{"formula": "tetragonal NiLuBC", "sg": "P4/nmm, No. 129", "xc": "r²SCAN", "spin polarisation of the current, negative for the minority spin [%]": 0.0}
{"formula": "orthorhombic Rh5Zr3", "sg": "Cmcm, No. 63", "xc": "r²SCAN", "spin polarisation of the current, negative for the minority spin [%]": 0.0, "lowest plasma frequency of any direction [eV]": 2.53, "highest plasma frequency of any direction [eV]": 2.92, "resistivity times mean free path [10⁻¹⁶ Ω m²]": 25.9, "resistivity times mean free path, along the best axis [10⁻¹⁶ Ω m²]": 22.0, "resistivity times mean free path, along the worst axis [10⁻¹⁶ Ω m²]": 29.9}
{"formula": "Ca4NiN3", "sg": "Amm2", "xc": "r2SCAN+rVV10", "spin polarisation of the current, negative for the minority spin [%]": 0.0, "root-mean-square Fermi velocity [10⁵ m/s]": 4.68, "lowest plasma frequency of any direction [eV]": 0.22, "resistivity times mean free path [10⁻¹⁶ Ω m²]": 35.0, "resistivity times mean free path, along the best axis [10⁻¹⁶ Ω m²]": 12.6, "highest plasma frequency [eV]": 4.47}
{"formula": "hexagonal InPdTh", "sg": "P-62m, No. 189", "xc": "r²SCAN", "spin polarisation of the current, negative for the minority spin [%]": 0.0, "lowest plasma frequency of any direction [eV]": 2.34, "highest plasma frequency of any direction [eV]": 3.46, "resistivity times mean free path [10⁻¹⁶ Ω m²]": 26.0, "resistivity times mean free path, along the best axis [10⁻¹⁶ Ω m²]": 16.8, "resistivity times mean free path, along the worst axis [10⁻¹⁶ Ω m²]": 35.9}
{"formula": "cubic BePd2Si", "sg": "Fm-3m, No. 225", "xc": "r²SCAN", "spin polarisation of the current, negative for the minority spin [%]": 0.0, "lowest plasma frequency of any direction [eV]": 8.16, "highest plasma frequency of any direction [eV]": 8.16, "resistivity times mean free path [10⁻¹⁶ Ω m²]": 7.5, "resistivity times mean free path, along the best axis [10⁻¹⁶ Ω m²]": 7.5, "resistivity times mean free path, along the worst axis [10⁻¹⁶ Ω m²]": 7.5}
{"formula": "cubic Tl6Sr7Br2", "sg": "Fm-3m, No. 225", "xc": "r2SCAN+rVV10", "spin polarisation of the current, negative for the minority spin [%]": 75, "root-mean-square Fermi velocity [10⁵ m/s]": 3.11, "lowest plasma frequency of any direction [eV]": 2.11, "resistivity times mean free path [10⁻¹⁶ Ω m²]": 41.6, "resistivity times mean free path, along the best axis [10⁻¹⁶ Ω m²]": 41.6, "resistivity times mean free path, along the worst axis [10⁻¹⁶ Ω m²]": 41.6}
{"formula": "monoclinic Y6C2I7", "sg": "C2/m, No. 12", "xc": "r2SCAN+rVV10", "spin polarisation of the current, negative for the minority spin [%]": -55, "root-mean-square Fermi velocity [10⁵ m/s]": 2.78, "lowest plasma frequency of any direction [eV]": 0.41, "resistivity times mean free path [10⁻¹⁶ Ω m²]": 79.8, "resistivity times mean free path, along the best axis [10⁻¹⁶ Ω m²]": 29.7, "resistivity times mean free path, along the worst axis [10⁻¹⁶ Ω m²]": 648.5}
{"formula": "Cs2Pd3Bi3", "sg": "P-6m2", "xc": "r2SCAN+rVV10", "spin polarisation of the current, negative for the minority spin [%]": 0.0, "root-mean-square Fermi velocity [10⁵ m/s]": 4.41, "lowest plasma frequency of any direction [eV]": 1.34, "resistivity times mean free path [10⁻¹⁶ Ω m²]": 32.7, "resistivity times mean free path, along the best axis [10⁻¹⁶ Ω m²]": 13.8, "resistivity times mean free path, along the worst axis [10⁻¹⁶ Ω m²]": 103.9}
{"formula": "orthorhombic NiYGe2", "sg": "Cmcm, No. 63", "xc": "r²SCAN", "spin polarisation of the current, negative for the minority spin [%]": 0.0, "lowest plasma frequency of any direction [eV]": 3.58, "highest plasma frequency of any direction [eV]": 5.03, "resistivity times mean free path [10⁻¹⁶ Ω m²]": 15.1, "resistivity times mean free path, along the best axis [10⁻¹⁶ Ω m²]": 12.8, "resistivity times mean free path, along the worst axis [10⁻¹⁶ Ω m²]": 23.0}
{"formula": "tetragonal RuSc2Lu", "sg": "I-42m, No. 121", "xc": "r²SCAN", "spin polarisation of the current, negative for the minority spin [%]": -10, "lowest plasma frequency of any direction [eV]": 1.48, "highest plasma frequency of any direction [eV]": 1.90, "resistivity times mean free path [10⁻¹⁶ Ω m²]": 35.2, "resistivity times mean free path, along the best axis [10⁻¹⁶ Ω m²]": 27.6, "resistivity times mean free path, along the worst axis [10⁻¹⁶ Ω m²]": 40.9}
{"formula": "cubic Ga2NiLi", "sg": "Fm-3m, No. 225", "xc": "GGA-PBE", "spin polarisation of the current, negative for the minority spin [%]": 0.0}
{"formula": "tetragonal In4Ti3", "sg": "P4/mbm, No. 127", "xc": "r²SCAN", "spin polarisation of the current, negative for the minority spin [%]": 0.0, "lowest plasma frequency of any direction [eV]": 1.02, "highest plasma frequency of any direction [eV]": 3.03, "resistivity times mean free path [10⁻¹⁶ Ω m²]": 42.6, "resistivity times mean free path, along the best axis [10⁻¹⁶ Ω m²]": 19.5, "resistivity times mean free path, along the worst axis [10⁻¹⁶ Ω m²]": 104.2}